Simulation summary

| Formula | Symmetry | Theory | Magnetic moment [μB/atom] |
|---|---|---|---|
| ScGa3O3N2 | #194 | hybrid DFT (HSE06) | 0.00 |